DFT results

HSE12 run on BaSrZn2Si2 (P-3m1) finished: c44 = 36.50 GPa, ν_VRH = 0.180, aggregate compressional wave velocity V_P = 4.836 km s⁻¹, polycrystalline shear wave velocity = 3.020 km s⁻¹, elastic-constant Debye temperature T_D = 336.4 K
vdW-DF2 run on kesterite Cu2ZnSnS4, -4.5% [001] uniaxial strain finished: energy relative to the unstrained structure = 5.909 meV atom⁻¹, σ_uniaxial (tensile > 0) = -1.773 GPa
PET-MAD-S 1.6 (machine-learned potential) run on Ga7P2As3Sb2 (R3m) finished: bulk modulus B_0 = 62 GPa
GGA-PBEsol run on rhombohedral KIrF6 (R-3m) finished: E_f = -1.9 eV/atom
HSE run on Ni4AgIn (Cmmm) (remark: without LO-TO splitting) finished: highest-frequency Γ mode without LO–TO splitting = 222 cm-1
GGA-PBEsol run on InAg2Bi (Pmmn) finished: wavenumber of the lowest-lying optical phonon at the Brillouin zone centre (negative if imaginary) = 21.98 cm-1
LAK run on β-PtAl finished: density of states within about 0.2 eV of the Fermi energy = 0.309 states/eV per atom, mean Fermi speed = 10.84 10⁵ m/s
mTASK run on monoclinic Na2Ga2OSe3 (C2) finished: average electron effective mass = 0.49 m₀
r²SCAN run on rhombohedral HfZr3Mo6Cr2 (R3m) finished: volume per atom = 17 Å³ per atom
rVV10 run on monoclinic Ti2HgCl4 (C2/m), P = 1 GPa finished: volume per atom = 24 Å³ per atom
GGA-PBEsol run on trigonal HfHgSe2 (P3m1) finished: wavenumber of the lowest-lying optical phonon at the Brillouin zone centre (negative if imaginary) = 15.61 cm-1
GGA-PBEsol run on orthorhombic CaLaIn4 (Imm2) (remark: without LO-TO splitting) finished: highest-frequency Γ mode without LO–TO splitting = 164 cm-1
GGA-PBEsol run on Ag8SF6 (R-3), +1.5% biaxial strain in the (10-10) plane (remark: doubtful: the gap is so narrow that the bands may be crossed or inverted) finished: calculated band-gap energy = 0.0 eV
BEEF-vdW run on hexagonal ZrTiBSe (P-6m2), cell parameters taken from ZrTiCSe finished: density of states within about 0.2 eV of the Fermi energy = 0.511 states/eV per atom
MS1 run on CuPdNi2Ge2 (P4mm) finished: calculated band-gap energy = 0.0 eV
GGA-PBEsol run on tetragonal HfZrAg (P4/nmm) finished: c33 = 124.3 GPa, c44 = 75.67 GPa, ν_VRH = 0.324, aggregate compressional wave velocity V_P = 4.042 km s⁻¹, polycrystalline shear wave velocity = 2.065 km s⁻¹, elastic-constant Debye temperature T_D = 253.6 K
r²SCAN run on Cd3Hg2SeTe4 (I-4m2) (remark: without LO-TO splitting) finished: highest-frequency Γ mode without LO–TO splitting = 156 cm-1
PET-OMat-S (machine-learned potential) run on rhombohedral BaHfBi2 (R-3m) finished: wavenumber of the lowest-lying optical phonon at the Brillouin zone centre (negative if imaginary) = 70.20 cm-1
PET-OMAD-S (machine-learned potential) run on orthorhombic TiIrRhPt (Pmmm), +3% [100] uniaxial strain finished: wavenumber of the lowest-lying optical phonon at the Brillouin zone centre (negative if imaginary) = 129.7 cm-1
GGA-PBEsol run on tetragonal BeZnGe2As4 (I-4), +0.5% [110] uniaxial strain finished: volume per atom = 21 Å³ per atom
PET-OMat-S (machine-learned potential) run on tetragonal MgIrGa (I4mm), (001) in-plane biaxial strain of +1% finished: volume per atom = 16 Å³ per atom
r²SCAN run on monoclinic In2B2AsP3 (Pm) finished: volume per atom = 18 Å³ per atom
MACE-MPA-0+D3(BJ) (machine-learned potential) run on Ir3P3I5Cl (P31m) finished: c44 = 9.26 GPa, highest Gamma-point phonon wavenumber of the calculated cell = 326.1 cm-1, ν_VRH = 0.319
rSCAN run on VGe2 (I4/mmm) finished: density of states within about 0.2 eV of the Fermi energy = 0.411 states/eV per atom, mean Fermi speed = 5.127 10⁵ m/s
r²SCAN run on monoclinic SrCa2PbSe4 (P2/m) finished: volume per atom = 28 Å³ per atom
HSE run on CsK2InCl6 (R-3) finished: ρ = 2.539 g/cm³, average nearest-neighbor distance ⟨d_NN⟩ = 2.755 Å, lattice parameter along the a axis = 8.076 Å, c-axis lattice parameter = 18.71 Å, K–neighbour distance averaged over the 6 closest atoms = 3.205 Å, Cs–neighbour distance averaged over the 6 closest atoms = 3.456 Å
PBEsol+SOC run on CaCuF6 (R-3), -1.6% biaxial strain in the (0001) plane finished: maximum site-projected spin moment = 0.490 Bohr magnetons, max. abs. orbital moment on a single atom = 0.033 Bohr magnetons
MS-PBEl run on tetragonal SrAg2GeSi (I4mm) (remark: doubtful: it includes the strain energy of another functional's geometry) finished: E_f = -0.3 eV/atom
PET-OMat-S (machine-learned potential) run on orthorhombic WRuCu2 (Amm2) finished: E_f = 0.2 eV/atom
HSE run on cubic Cd6HfO8 (Fm-3m) (remark: without LO-TO splitting) finished: highest-frequency Γ mode without LO–TO splitting = 610 cm-1
Stillinger-Weber (force field) run on triclinic CdHg5S2Se4 (P1), (001) in-plane biaxial strain of -0.5% finished: volume per atom = 27 Å³ per atom
DFT-LDA run on Pb3ZnSTe2Se (Pm) finished: E_f = -0.4 eV/atom